Calculated properties

* Zr5CN4 (space group R-3m): PET-OMat-S (machine-learned potential) lowest optical phonon at the zone centre (negative if imaginary) 98.25 cm⁻¹
* orthorhombic Ga4P2AsSb (space group Pmm2, No. 25): SevenNet-l3i5 (machine-learned potential) lowest optical phonon at the zone centre (negative if imaginary) 67.80 cm⁻¹